Simulation summary

Task: estimate the HSE06 ΔSCF result for an O atom (bonded to 2 Al at 1.79 to 1.86 Å and 1 Zr at 2.06 Å; 2.9 Å from the defect's centre; 1.0 Å into the amorphous Al2O3 from the interface) at interstitial H (charge +1; at the interface) in a stack of bilayer of a-ZrO2 on top of a-Al2O3 (remark: atoms' shifts narrowly missed their lab check; one small model of the interface; includes this model's interface dipole).
Answer: core-level O 1s binding-energy shift (relative to the mean line inside the amorphous ZrO2 without the defect) 1.07 eV

Task: estimate the r2SCAN+rVV10 result for the reaction GaCl(g) + NH2* → NH(GaHCl)* (insertion in a surface bond) at a surface Ga atom on otherwise H-covered GaN(0001) (H on three top atoms in four, a neighbouring Ga bears H, 1.05 nm² cell) (remark: the surface rearranged as it relaxed).
Answer: Ga-N distance at the transition state (a bond that the reaction forms) 1.90 Å, Ga-H distance at the transition state (a bond that the reaction forms) 1.71 Å, N-H distance at the transition state (a bond that the reaction breaks) 1.56 Å and lower bound on the transition state's imaginary frequency 1400 cm-1

Q: What does LAK + Boltzmann transport with a constant mean free path give for LaMg2Ni intermetallic in No. 63 (r2SCAN cell and atomic positions, with b > c > a) (remark: not checked against measurements)?
A: The transverse orbital magnetoresistance Δρ/ρ (averaged over three axes, with field times mean free path at 100 T nm) is 3.5 %, the transverse orbital magnetoresistance Δρ/ρ (averaged over three axes, with field times mean free path at 1000 T nm) is 84 %, the longitudinal orbital magnetoresistance Δρ/ρ (averaged over three axes, with field times mean free path at 100 T nm) is 1.9 % and the longitudinal orbital magnetoresistance Δρ/ρ (averaged over three axes, with field times mean free path at 1000 T nm) is 31 %.

Q: What does HSE06 give for ZrO2 (polar orthorhombic, Pca2_1) with Ca on 3.12% of cation sites and O-site vacancies of which 1.56% of O sites are compensating and 1.56% uncompensated (fully relaxed, one Zr31CaO62 special quasirandom structure (SQS), single-domain, x_1 along the long axis and x_3 along P, with P referenced to fluorite) (remark: not checked against measurements)?
A: The piezoelectric constant e33 is -1.25 C/m², the piezoelectric constant e31 is -1.41 C/m², the piezoelectric constant e32 is -1.55 C/m², the piezoelectric constant e15 is -0.21 C/m² and the piezoelectric constant e24 is 0.65 C/m².

Q: What does PBEsol on HSE06 geometries give for the H interstitial neighboring the H interstitial in rock-salt MgO (charge -1, spin 1/2, about D2h symmetry, nucleus: H with 1 H at 1.21 Å and 4 Mg at 1.76 to 2.04 Å, part of the defect and with the most spin, mean of 2 alike) (remark: this charge is never the stable one)?
A: The isotropic ¹H hyperfine coupling a is 543 MHz, the axial ¹H hyperfine coupling b (A∥ = a + 2b) is 3.64 MHz and the net spin on the atom (in its Voronoi cell) is 0.308 electrons.

Q: What does ωB97M-V//ωB97X-D3(BJ) give for the gas-phase dissociation GeCl2(OMe)⁻ → GeCl2 + OCH3⁻ (remark: not checked against measurements)?
A: The dissociation energy at 0 K is 3.69 eV.

Task: estimate the LAK result for O on N's site in a stack of amorphous HfO2 between TaN(001) electrodes with 4.8 more O per nm² (0.9 Å from the outermost atomic plane of the electrode at interface 1, coordinated by 1 Hf and 5 Ta, 8.0×10¹³ cm⁻²) (remark: one site in one model; not checked against measurements).
Answer: formation energy at the electrode's Fermi level (against O2 molecules and N2 molecules) -1.86 eV

Q: What does rev-vdW-DF2//r2SCAN+rVV10 give for tricarbonyl(trimethylenemethane)ruthenium adsorbed on a full inhibitor layer of pyrrole (bound by pyrrole → C4H4N* + ½ H2; 3.9 per nm²) on bare TiN(100) surface (supercell area of 1.78 nm²) (remark: not checked against measurements; its electronic state is in doubt)?
A: The molecular adsorption energy (negative if bound) is -0.80 eV.

Task: estimate the r2SCAN result for an O atom (bonded to 4 In; 3.30 Å from the defect) at interstitial H (charge -1; as a hydroxyl; nearest metals In at 2.7 Å, In at 2.8 Å, In at 2.8 Å, In at 2.8 Å and In at 2.9 Å) in amorphous In-Zn oxide (In:Zn = 5:1) (remark: such values missed their lab check; a learned potential made the glass; metals trap two of the electrons, and in HSE06 such forms are almost never as stable as charge +1; includes a lasting rearrangement of the glass).
Answer: quadrupole coupling C_Q of ¹⁷O 2.96 MHz and field-gradient asymmetry η 0.81

Q: What does transition-state theory on HSE06-D3(BJ)//r2SCAN+rVV10 give for the reaction SiCl4(g) + H* → SiCl3* + HCl(g) (exchange with a surface group; the two bonds swap partners) at a surface Ge atom on H-covered Ge(111) (1.25 nm² cell) (remark: not checked against measurements)?
A: The log10 of the rate of crossing the barrier in s⁻¹ (from the gas at 1 Torr, per free site, 300 °C) is -13.9, the log10 of the rate of crossing the barrier in s⁻¹ (from the gas at 1 Torr, per free site, 400 °C) is -11.4, the log10 of the rate of crossing the barrier in s⁻¹ (from the gas at 1 Torr, per free site, 500 °C) is -9.6, the log10 of the rate constant of crossing the barrier in s⁻¹ (from the adsorbed state, 300 °C) is -6.1, the log10 of the rate constant of crossing the barrier in s⁻¹ (from the adsorbed state, 400 °C) is -3.2 and the log10 of the rate constant of crossing the barrier in s⁻¹ (from the adsorbed state, 500 °C) is -1.1.

Q: What does PBEsol on HSE06 geometries give for a Ge-for-Si substitution neighboring a B-for-Si substitution in quartz (SiO2) in No. 154 (charge +1, spin 1, about C1 symmetry, nucleus: Ge with 4 O at 1.71 to 1.79 Å, part of the defect, 3.55 Å from the atom with the most spin) (remark: HSE06, which gave the structure, may spread the hole too far)?
A: The quadrupole coupling eQVzz/h of ⁷³Ge is -27.8 MHz and the net spin on the atom (in its Voronoi cell) is 0.001 electrons.

Task: estimate the ωB97M-V/SMD//B3LYP-D4 result for Si-Ge bond oxidation by HO2⁻(aq) (Si(OSiH3)2(GeH3)-GeH3 cluster, model for SiGe under native oxide) (extra explicit H2O: 3, etchant: 1 mol/L, reaction type: multistep oxidation) (remark: this method missed its lab check; the change with temperature is unreliable; rough, as its top isn't a saddle; ωB97M-V's barriers for Ge and SiGe are far above those from measured etch rates).
Answer: Gibbs energy barrier at 80 °C (largest rise from the reactants or any minimum reached first) 43.9 kJ/mol and log10 of the Eyring rate per bond in s⁻¹ (80 °C, 1 mol/L of etchant) 6.4

Q: What does ωB97M-V without VV10//ωB97X-D3(BJ) give for gaseous Sb(NH2)3 (name: triamidoantimony) (remark: not checked against measurements)?
A: The mean static electronic polarizability is 10.6 Å³.

Q: What does r2SCAN-D4//ωB97X-D3(BJ) give for the reaction WH2F(g) → WH2(g) + F(g) (remark: not checked against measurements)?
A: The bond dissociation energy at 0 K is 5.86 eV.

Task: estimate the r2SCAN result for cleavage fracture on (110) planes in zirconium carbide ZrC in No. 225 (zirconium and carbon in the top layer of each fracture surface, split between planes spaced 1.67 Å apart).
Answer: density of broken bonds 25.5 per nm² and longitudinal elastic stiffness along the plane's normal 454 GPa

Q: What does DD-RSH-CAM give for the Mg interstitial in 2H-MoSe2 in No. 194 (remark: a charge may not be stable; a lower state may be missing; a less sure level; may be too deep; this method missed its lab check)?
A: The transition level above valence band (+2/+1) is 0.93 eV, the transition level below conduction band (+2/+1) is 0.46 eV, the transition level above valence band (+1/0) is 1.14 eV and the transition level below conduction band (+1/0) is 0.24 eV.

Q: What does r2SCAN with HSE06 band edges give for an Al-for-Ta substitution in B-Ta2O5 (optimal growth conditions for doping, Al at -6.78 eV and Ta at -8.07 eV on a chemical-potential scale where the pure elements are 0) (remark: not checked against measurements)?
A: The formation energy with Fermi level at valence band top (charge 0) is 4.13 eV, the formation energy with Fermi level at valence band top (charge -1) is 5.02 eV, the formation energy with Fermi level at valence band top (charge -2) is 6.28 eV and the formation energy with Fermi level in mid gap is 1.54 eV.

Q: What does r2SCAN on HSE06 geometries give for a Fe-for-Si substitution in 4H-SiC in No. 186 (4H polytype, charge -2, spin 2, on the hexagonal site of Si, about Cs symmetry, nucleus: Si with 4 C at 1.82 to 1.91 Å, 3.07 Å from the atom with the most spin, mean of 3 alike) (remark: sensitive to the k-mesh; the isotropic part lacks core polarization)?
A: The isotropic ²⁹Si hyperfine coupling a is -7.22 MHz and the axial ²⁹Si hyperfine coupling b (A∥ = a + 2b) is -0.51 MHz.

Q: What does HSE06 give for an O vacancy holding one H in amorphous InGaZnO4 (cooled at 3 K/ps) (mean over 3 sites with 1 In + 1 Ga + 1 Zn around the site) (remark: a learned potential made the glass; not checked against measurements; in r2SCAN it would probably ionise first at some sites)?
A: The lowest single-hop barrier (charge +1, from H on metal to a hydroxyl) is 1.19 eV.

Q: What does ωB97M-V//PBE0-D3(BJ) give for the gas-phase reaction GaH2Et → GaH2 + Et (remark: not checked against measurements)?
A: The bond dissociation enthalpy at 298 K is 294.5 kJ/mol, the Gibbs energy of reaction at 298 K and 1 bar is 245 kJ/mol, the Gibbs energy of reaction at 500 K and 1 bar is 210 kJ/mol and the Gibbs energy of reaction at 700 K and 1 bar is 177 kJ/mol.

Task: estimate the ωB97X-D3(BJ) result for gaseous Te(NHMe)2⁺ (doublet, cation of: bis(methylamido)tellurium).
Answer: shortest Te-N distance (center to ligand) 1.937 Å, longest Te-N distance (center to ligand) 1.951 Å and N-Te-N angle 96 degrees

Q: What does ωB97M-V/SMD//B3LYP-D4 give for the combined attack of HF and H3O⁺ on a Si(NH2)3-NHSi(CH3)3 cluster representing SiCN with Si–N bond rupture in aqueous medium (3 additional explicit water molecules, 1 M preassociated etchant, associative pathway) (remark: this method missed its lab check)?
A: The electronic energy of the third intermediate relative to the separated reactants (adduct) is -250.4 kJ/mol, the electronic energy of the fourth transition state relative to the separated reactants (H transfer) is -220.0 kJ/mol, the electronic energy of the fourth intermediate relative to the separated reactants (adduct) is -234.4 kJ/mol, the electronic energy of the fifth transition state relative to the separated reactants (H transfer) is -206.0 kJ/mol, the electronic energy of the fifth intermediate relative to the separated reactants (adduct) is -235.6 kJ/mol and the electronic energy of the sixth transition state relative to the separated reactants (Si-N breaks) is -195.6 kJ/mol.

Q: What does r2SCAN-D4//ωB97X-D3(BJ) give for the gas-phase ion-pair formation e⁻ + AuMe(CNMe) → Au(CNMe)⁺ + CH3⁻ + e⁻ (CNMe: methyl isocyanide) (remark: not checked against measurements)?
A: The thermochemical threshold energy at 0 K is 10.03 eV.

Task: estimate the r2SCAN result for charge-compensated Mg-doped tetragonal Hf0.5Zr0.5O2 (P42/nmc) with Mg on 3.12% of cation sites and vacancies on 1.56% of O sites (film constrained in plane to the (001) net of the polar phase, biaxially strained by -2%, own lowest-energy orientation, alloy modeled by one Zr16Hf15MgO63 SQS) (remark: the same calculation in r2SCAN+rVV10 missed its lab check; the tetragonal cell is distorted, and is tetragonal only on average).
Answer: mean static permittivity (at fixed strain) 36.3, static permittivity normal to the film (at fixed strain, with its fourfold axis along the film's normal) 19.7, lowest principal static permittivity (at fixed strain) 19.6, middle principal static permittivity (at fixed strain) 38.3 and highest principal static permittivity (at fixed strain) 50.9